When polar orthorhombic ZrO2 (space group 29) with cation-site Ga at 6.25% and compensating O vacancies on 1.56% of the O sublattice ((001)-oriented film at -1% biaxial strain, single Zr30Ga2O63 special quasirandom structure, lowest unconstrained polarization-switching path found for 32 formula units) is calculated with HSE06 on r²SCAN+rVV10 geometries (remark: not checked against measurements), the activation barrier for ferroelectric switching is 23.1 meV per formula unit.
When polar orthorhombic HfO2 (space group Pca2_1) with 3.12% of the cations replaced by Si and 3.12% by Ti (stress-free, single Hf30SiTiO64 special quasirandom structure, lowest-barrier path found without constraints for polarization reversal in 32 formula units) is calculated with HSE06 on r²SCAN+rVV10 geometries (remark: not checked against measurements), the activation barrier for ferroelectric switching is 26.7 meV per formula unit.